Calculated properties

At the r2SCAN+rVV10 level, a surface Al atom (bonded to 4 O, and to O of the adsorbate; 3.2 Å below the adsorbate-free surface's top heavy atom; one of 2 alike) beside reacted MeCHO (bonded to the surface, from which H2O came loose) on amorphous Al2O3 with 7.2 OH per nm² (coverage 0.90 per nm²) (remark: one small patch, and a learned potential made the glass; the surface is metastable, as it has a lower form; other products may be lower) shows an Al-O bond length (min) of 1.76 Å, a d_max(Al–O) of 2.16 Å and an Al(surface)-O(adsorbate) bond distance of 1.89 Å.